At the HSE level, Cr substituting for Mo in free-standing monolayer 2H-MoTe2 (remark: such sites, shapes and spins missed their lab check) shows a Cr–Te bond length to the nearest neighbor (q = -2) of 2.67 Å and a Bader charge of the Cr atom in charge state -2 of 0.89 e.
According to rev-vdW-DF2, MoO2(NH3)Cl2 adsorbed on Mo/N-terminated β-Mo2N(001) has a d_max(Mo-O) within the adsorbate of 1.88 Å.
According to binary-encounter-Bethe (BEB) theory on Hartree-Fock orbitals with an ωB97M-V threshold, gaseous Ge2H6 (name: digermane) (remark: not checked against measurements) has a rate coefficient for ionization by electron impact (Maxwell–Boltzmann distribution, k_BT_e = 2 eV) of 2.5e-16 m³/s, a rate coefficient for ionization by electron impact (Maxwell–Boltzmann distribution, k_BT_e = 3 eV) of 2.2e-15 m³/s, a rate coefficient for ionization by electron impact (Maxwell–Boltzmann distribution, k_BT_e = 5 eV) of 1.5e-14 m³/s and a rate coefficient for ionization by electron impact (Maxwell–Boltzmann distribution, k_BT_e = 10 eV) of 7.4e-14 m³/s.
At the HSE06-D3(BJ)//r2SCAN+rVV10 level, the reaction Ni(CH3CN)* + 2 Cl* → Ni vacancy + NiCl2(CH3CN)(g) at a top Ni atom (originally bonded to 5 Cl) on NiCl2 (10-14) surface (1.44 nm² surface cell) (remark: not checked against measurements) shows a desorption energy of the volatile etch product of 3.15 eV.
At the transition-state theory on optB88-vdW//r2SCAN+rVV10 level, ZrCl4 adsorbed on non-crystalline Si3N4 with 4.3 surface NH2 and 4.3 surface NH per square nanometer (at a gas pressure of 10 Pa, in a 1.16 nm² simulation cell) (remark: not checked against measurements; one patch of a glass that a learned potential made; the slab has a lower form) shows a log10 θ_mol,eq (fractional, non-reactive) at 250 °C of 0.0.
At the LAK level, WP2 (C2/m) (r2SCAN structure, axes b < c < a) shows an average Fermi velocity of 4.55 ×10⁵ m/s.
According to PBE0-D3(BJ), gaseous GeH3F has an electric dipole moment of 2.23 D, a HOMO eigenvalue of -9.70 eV, a calculated frontier orbital energy gap of 9.14 eV, an E_ZPE of 66.5 kJ/mol, a standard entropy S° at 298 K of 252 J/(mol K) and a harmonic wavenumber of the strongest infrared band of 2183 cm^-1.
According to HSE06 on r2SCAN geometries, an O atom (bonded to 2 In and 1 Ga; to 3 In and 1 Ga without the defect; 2.87 Å from the defect) at an O vacancy holding one H (charge -1; as H on metal; the missing O was bonded to 1 In and 2 Ga; nearest metals In at 1.5 Å, Ga at 1.7 Å, Ga at 2.7 Å, Ga at 3.5 Å and In at 3.7 Å) in amorphous In-Ga oxide (In:Ga = 1:1) (remark: such values missed their lab check; a learned potential made the glass; metals trap two of the electrons, and in HSE06 such forms are almost never as stable as charge +1) has a C_Q (e²qQ/h) of ¹⁷O of 4.40 MHz.
According to r2SCAN+rVV10, a freestanding Hf0.5Zr0.5O2 membrane with (011) faces and 8 cation layers, derived from the polar oIII polymorph (Pca2_1) (polar axis c, Hf and Zr in alternate planes, at -3% biaxial strain, bare, faces named by its polarization as cut) (remark: not checked against measurements; the film left that phase as it relaxed, and what it became depends on the search) has a separation of cation layers 1 and 2 (layer 1 at the face with positive polarization charge) of 1.231 Å, a separation of cation layers 2 and 3 (layer 1 at the face with positive polarization charge) of 2.491 Å, a separation of cation layers 3 and 4 (layer 1 at the face with positive polarization charge) of 1.373 Å, a separation of cation layers 4 and 5 (layer 1 at the face with positive polarization charge) of 2.393 Å, a separation of cation layers 5 and 6 (layer 1 at the face with positive polarization charge) of 1.373 Å and a separation of cation layers 6 and 7 (layer 1 at the face with positive polarization charge) of 2.492 Å.
According to PBEsol on rescaled r2SCAN geometries, O_i in cubic cobalt monosilicide (P213, no. 198) (at 1 bar O2, assuming no compound formation) (remark: not checked against measurements) has a log₁₀ solubility of O (O/host atomic ratio) at 100 °C of -21.2, a log₁₀ solubility of O (O/host atomic ratio) at 400 °C of -13.9 and a log₁₀ solubility of O (O/host atomic ratio) at 800 °C of -10.5.
According to PBE0-D3(BJ), the gas-phase reaction NbO(OMe)3 → NbO(OMe)2 + OMe (remark: not checked against measurements) has a reaction enthalpy for bond cleavage at 298 K of 431.1 kJ/mol and an entropy change of the reaction at 298 K and 1 bar of 183 J/(mol K).
At the r²SCAN level, an O atom (bonded to 2 In and 1 Ga; 3.42 Å from the defect) at an O vacancy (charge 0; the missing O was bonded to 1 In and 3 Zn; nearest metals In at 1.7 Å, Zn at 2.0 Å, Zn at 2.3 Å, Zn at 2.5 Å and Zn at 3.4 Å) in amorphous In-Ga-Zn oxide (In:Ga:Zn = 3:1:2) (remark: such values missed their lab check; a learned potential made the glass; it may ionize in a larger cell) shows a C_Q (e²qQ/h) of ¹⁷O of 5.38 MHz and an EFG tensor asymmetry of 0.60.
At the RPBE//r2SCAN+rVV10 level, the etch reaction ZnCl2(s) + CH3CN(g) → ZnCl2(CH3CN)(g) of bulk crystalline ZnCl2 (Pna21) (remark: only r2SCAN+rVV10 has a lab check's verdict) shows an overall energy of reaction per atom etched of 0.09 eV.
At the r2SCAN+rVV10 in VASP level, HNMe2 adsorbed on a free monolayer of WSe2 (coverage 0.66 per nm², intact) (remark: not checked against measurements) shows a binding energy to the surface (negative if bound) of -0.37 eV.
At the scalar-relativistic LDA level, an isolated pair of neutral Rh and In atoms (lowest electronic state found, classical scattering by the repulsive part of the potential, by centre-of-mass energy) (remark: not checked against measurements) shows a σm at 100 eV of 5.15 Å², a σm at 300 eV of 3.34 Å², a σm at 1000 eV of 1.88 Å² and a σm at 3000 eV of 1.04 Å².
At the optB88-vdW//rev-vdW-DF2 level, an adlayer of NH2 on Cu(111) (0.9 nm² cell) (remark: lies above a mixture of thinner and denser layers in rev-vdW-DF2) shows an E_form per adsorbate (mean, 10.0 nm⁻², reference states NH3(g), H2(g)) of 0.22 eV.
At the LAK on r2SCAN geometries level, an O atom (of a hydroxyl; neighbours In at 2.15 Å (which has 6 O), In at 2.23 Å (5 O); H at 0.963 Å; 0.96 Å from the defect) at interstitial H (charge -1; as a hydroxyl; nearest metals In at 2.7 Å, In at 2.8 Å, Ga at 3.2 Å, In at 3.5 Å and Zn at 3.5 Å) in a-InGaZnO4 (cooling rate 270 K/ps) (remark: such values missed their lab check; a learned potential made the glass; it may ionize in a larger cell; metals trap two of the electrons, and in HSE06 such forms are almost never as stable as charge +1) shows a C_Q (e²qQ/h) of ¹⁷O of -7.45 MHz and an EFG tensor asymmetry of 0.58.
According to rev-vdW-DF2, S in place of one Ni atom 3.8 Å below the Ni-terminated δ-Ni2Si(100) surface (axes b < a < c, S relaxes off the site) has a S height above the topmost atoms of the clean surface of -1.93 Å, a S offset from the lattice site of 1.85 Å, a nearest S–Ni separation of 2.15 Å, a nearest S–Si separation of 2.42 Å, an atoms-in-molecules (AIM) charge of sulfur of -0.72 e and a maximum displacement of the host atoms of 1.04 Å.
According to ωB97M-V//ωB97X-D3(BJ), gaseous Pt(O2CH)⁺ (cation of: (formato)platinum) has a multiplicity of the electronic ground state of 1.
At the DFT-LDA level, rutile TiO2 with 1 Be for Ti and 1 interstitial Be in 8 formula units (lowest arrangement found, stress-free, space group P1, the ideal rutile cell's axes a ≤ b) (remark: not checked against measurements; the rutile cell is partly reconstructed; the cell is polar, so this may be a frozen ferroelectric's response; undoped rutile TiO2 comes out much too soft; includes local shifts around the defects) shows a formal-charge ionic polarization of 33.4 μC/cm².
According to scalar-relativistic ωB97M-V, a pair of neutral N and Sc atoms in vacuum (lowest state found, head-on (180° c.m. scattering), c.m. energies) (remark: not checked against measurements) has a r_min at 1 eV of 1.256 Å, a r_min at 3 eV of 1.203 Å, a r_min at 10 eV of 1.084 Å, a r_min at 30 eV of 0.925 Å, a r_min at 100 eV of 0.729 Å and a r_min at 1000 eV of 0.3416 Å.
According to r2SCAN+rVV10, the reaction CH3* + H* → CH2* + H2(g) (elimination from an adsorbed fragment; the group's H leaves with the other site's H, and its C atom bonds to that site) at an atom of a step's edge and a top atom bonded to it (Si-CH3 and C-H) on bilayer-stepped 4H-SiC(000-1), otherwise H-saturated (2.62 nm² surface cell) (remark: not checked against measurements) has an activation barrier of 4.43 eV and an Ea,rev (from adsorbed products) of 1.20 eV.
According to rev-vdW-DF2, a (210) slab of cubic nickel monoaluminide (Pm-3m, no. 221) (outer planes as cut: Al/Ni/Al/Ni at depths of 0.0/0.6/1.3/1.9 Å) (remark: not checked against measurements) has a surface energy γ (at mid-range chemical potentials) of 1.97 J m⁻², a surface energy γ (Al-poor limit) of 2.08 J m⁻² and a surface energy γ (Al-rich limit) of 1.85 J m⁻².
According to r2SCAN+rVV10, a free-standing (0001)-cut membrane of corundum-structured Ga2O3 (R-3c) comprising 8 cationic layers (Miller indices referred to a 5.0 × 5.0 × 13.4 Å cell, clean surface) (remark: not checked against measurements) has an avg. cation Bader charge, cation layer no. 1 from surface, avg. of both faces of 1.91 e, an avg. cation Bader charge, cation layer no. 2 from surface, avg. of both faces of 1.98 e, an avg. cation Bader charge, cation layer no. 3 from surface, avg. of both faces of 1.97 e and an avg. cation Bader charge, cation layer no. 4 from surface, avg. of both faces of 1.98 e.
At the HISS level, an O vacancy near the interface of amorphous ZrO2 on amorphous Al2O3 (3.1 Å into the amorphous Al2O3 from interface 2, at a site bonded to 3 Al) (remark: one site in one model; shallow levels aren't counted; the defect moves or rebonds away from this site; a lower structure may be missing) shows a thermodynamically stable charge state with EF at the valence band maximum of amorphous ZrO2 of 2 e and a q(EF = E_CBM), a-ZrO2 of 0.00 e.
At the HSE level, ScPtIn (P-62m) (r2SCAN structure) shows a resistivity–mean free path product for transport along a, constant-λ approximation of 21.0 ×10⁻¹⁶ Ω m², a ρ₀λ product along c (constant mean free path approximation) of 9.23 ×10⁻¹⁶ Ω m² and a resistivity times electron mean free path (same λ for all states, from the directional mean of the conductivity) of 14.7 ×10⁻¹⁶ Ω m².
According to HSE, polar orthorhombic (Pca21) HfO2 with Al on 6.25% of the cation sites and compensating vacancies on 1.56% of the O sites (no applied stress, random alloy modelled by one Hf30Al2O63 SQS, single-domain, axis convention: 1 the longest axis, 3 parallel to P on the fluorite-referenced branch) (remark: not checked against measurements) has a piezoelectric coefficient d33 of -1.4 pm/V, a piezoelectric coefficient d31 of -5.5 pm/V, a piezoelectric coefficient d32 of -1.5 pm/V, a piezoelectric coefficient d15 of -5.9 pm/V, a piezoelectric coefficient d24 of 9.6 pm/V and a film piezoelectric modulus d33,f under substrate clamping, along c of -3.04 pm/V.
According to HSE06 + Boltzmann transport with a constant mean free path, tetragonal Ta2Se (P4/nmm, no. 129) (DFT-r2SCAN optimised crystal structure) (remark: the same calculation in r2SCAN missed its lab check; without dispersion, so weakly bound layers or chains may lie too far apart; the mean Hall coefficient's sign depends on the scattering that is assumed; so anisotropic that a polycrystal's value can lie far from the mean) has an ordinary RH at 295 K (H ∥ a, low-field limit, negative if electron-like) of -7.00 ×10⁻¹⁰ m³/C, a low-field ordinary Hall coefficient RH at 295 K for B ∥ c of 0.277 ×10⁻¹⁰ m³/C and a direction-averaged ordinary low-field Hall coefficient RH at 295 K (negative for electrons) of -4.58 ×10⁻¹⁰ m³/C.
According to ωB97M-V/SMD//B3LYP-D4, the second transition state in the aqueous cleavage of the Sn-O bond of Sn(CH3)(OH)2-OSn(OH)2CH3 (a cluster model of a tin-oxo resist) by H3PO4 (3 further explicit waters, etchant at 1 mol/L, a path on which the metal first binds the new group; at this point: 3 H transfers) has a Sn-O WBO (bond to leaving group) of 0.65, a net atomic charge of the tin centre from intrinsic atomic orbitals of 1.83 e and an IAO charge on the leaving O of -1.00 e.
According to ωB97M-V//ωB97X-D3(BJ), the gas-phase dissociation MoClBr4⁻ → MoClBr3 + Br⁻ (remark: not checked against measurements) has a reaction energy for dissociation at 0 K of 2.19 eV.
At the rev-vdW-DF2//r2SCAN+rVV10 level, the reaction RuO3(OH)* + H2 → RuHO2(OH)2* on Cu2O(100) with 5.6 bridging OH per nm² (a model of copper's native oxide), carrying the product of O-H* + RuO4 → O-RuO3(OH)* (1.43 nm² supercell) (remark: not checked against measurements; its electronic state is in doubt; the precursor's own reaction is doubtful) shows an energy of the adsorbed products relative to the separated reactants of -0.17 eV.
At the HSE06 (partly with r2SCAN force constants) + T-matrix level, Ga_Al in zinc blende aluminum monophosphide (F-43m, no. 216) (electrically neutral) (remark: not checked against measurements) shows a ν_res for phonon scattering of 3.1 THz.